First-principles data

| formula | space group | case | functional | result |
|---|---|---|---|---|
| TaGaOCl4 | C2 | sheet, 3 layers | HISS+SOC | average electron effective mass 0.73 m₀ |
| AgAlSTe | Cc | - | GGA-PBEsol | atomic volume 25 Å³ per atom |
| Ca5Zn3 | Fmmm | Ni on the Zn site (Ni_Zn) (8-fold site), 1 in 12 | DFT-LDA | density of electronic states g(E) within roughly 0.4 eV on either side of the Fermi level 0.880 states/eV per atom |
| Cd6SnSi5P9As3 | P1 | close pair | HSE | a-axis length 10.61 angstrom; b 10.60 angstrom; c-axis length 11.62 angstrom; minimum distance between the two tin atoms 4.072 angstrom |